DFT results

PBE+D3(BJ) run on tantalum aluminum fluoride (TaAlF5) (space group Immm) finished: density of states within about 0.2 eV of the Fermi level = 0.987 states/eV per atom
GGA-PBE run on Ti6GaBSb (space group P-6), -0.5% uniaxial strain parallel to [0001] finished: density of states within about 0.2 eV of the Fermi level = 0.667 states/eV per atom, energy relative to the unstrained cell = 0.271 meV/atom, uniaxial stress, positive in tension = -0.781 GPa
GGA-PBEsol run on Ag (space group Fm-3m) finished: density of states within about 0.2 eV of the Fermi level = 0.262 states/eV per atom, mean Fermi velocity = 14.21 10⁵ m/s, shear modulus (Hill average) = 34.89 GPa, Young's modulus (Hill average) = 95.31 GPa, elastic constant C11 = 143.2 GPa, elastic constant C12 = 106.2 GPa [lab value: shear modulus 30.3 GPa (293 K, isotropic aggregate), Young's modulus 75.8 GPa (298 K), C11 123 GPa, C12 93 GPa (single crystal, 300 K)]
WC run on HfMoCN (space group P3m1) finished: density of states within about 0.2 eV of the Fermi level = 0.357 states/eV per atom, mean Fermi velocity = 3.951 10⁵ m/s
RPBE run on WMoIrAg (space group Pmm2), on the lattice of WMoIrCu finished: density of states within about 0.2 eV of the Fermi level = 0.632 states/eV per atom, mean Fermi velocity = 4.200 10⁵ m/s
DFT-LDA run on TiHfCN (space group R3m) finished: density of states within about 0.2 eV of the Fermi level = 0.311 states/eV per atom, mean Fermi velocity = 6.368 10⁵ m/s
GGA-PBEsol run on yttrium thallium gallium selenide (YTl2GaSe4) (space group P2/m), with the lattice vectors of ScTl2GaSe4 finished: density of states within about 0.2 eV of the Fermi level = 0.099 states/eV per atom
SCAN run on PtPdAuIn intermetallic (space group Pmm2) finished: density of states within about 0.2 eV of the Fermi level = 0.266 states/eV per atom, mean Fermi velocity = 8.720 10⁵ m/s
GGA-PBEsol run on hexagonal diamond Sn (remark: doubtful) finished: density of states within about 0.2 eV of the Fermi level = 0.054 states/eV per atom
GGA-PBE run on ruthenium nickel silicide (RuNi3Si4) (space group Pm) finished: density of states within about 0.2 eV of the Fermi level = 0.215 states/eV per atom
LDA (VWN) run on RhPtP2F2 (space group P3m1), at 1.5 GPa finished: density of states within about 0.2 eV of the Fermi level = 0.393 states/eV per atom
vdW-DF-cx run on MnFeCo6 intermetallic (space group P4/mmm), under biaxial strain of +1.6% in the (110) plane (remark: doubtful) finished: density of states within about 0.2 eV of the Fermi level = 1.288 states/eV per atom, spin polarisation near the Fermi level = -45.14 %, largest spin moment on one atom = 2.605 μB
r2SCAN+rVV10 run on titanium tin telluride (TiSnTe4) (space group P3m1) finished: density of states within about 0.2 eV of the Fermi level = 0.420 states/eV per atom
rev-vdW-DF2 run on HgTl2C2 (space group P-3m1) finished: density of states within about 0.2 eV of the Fermi level = 0.553 states/eV per atom
GGA-PBEsol run on Fe6NiPt intermetallic (space group P4/mmm) finished: density of states within about 0.2 eV of the Fermi level = 0.983 states/eV per atom, spin polarisation near the Fermi level = -58.14 %, largest spin moment on one atom = 2.676 μB
GGA-PBE run on Si3CGe2 (space group P3m1), under biaxial strain of -3% in the (0001) plane finished: density of states within about 0.2 eV of the Fermi level = 0.209 states/eV per atom
optB88-vdW run on WTiS2Se2 (space group Cm) finished: density of states within about 0.2 eV of the Fermi level = 0.431 states/eV per atom
r²SCAN run on Li3Sn2Bi2 (space group C2/m) finished: density of states within about 0.2 eV of the Fermi level = 0.358 states/eV per atom
GGA-PBE run on Ru3PtPdNi (space group Pmm2), +1% biaxial strain in the (001) plane finished: density of states within about 0.2 eV of the Fermi level = 1.547 states/eV per atom, energy relative to the unstrained cell = 3.254 meV/atom, mean in-plane stress, positive in tension = 3.849 GPa
AM05 run on PtReSe2Te2 (space group Pm) finished: density of states within about 0.2 eV of the Fermi level = 0.540 states/eV per atom
r2SCAN+SOC run on Au2SiP2 (space group Cmcm) finished: density of states within about 0.2 eV of the Fermi level = 0.310 states/eV per atom
AM05 run on Co3Cu2 intermetallic (space group P3m1), under biaxial strain of +2% in the (0001) plane finished: density of states within about 0.2 eV of the Fermi level = 0.866 states/eV per atom, spin polarisation near the Fermi level = -61.25 %, largest spin moment on one atom = 1.781 μB
GGA-PBE run on B2 MgSc (space group Pm-3m) finished: density of states within about 0.2 eV of the Fermi level = 1.226 states/eV per atom, mean Fermi velocity = 3.116 10⁵ m/s
GGA-PBE run on Pt2NiCuAl5 intermetallic (space group P3m1) finished: density of states within about 0.2 eV of the Fermi level = 0.526 states/eV per atom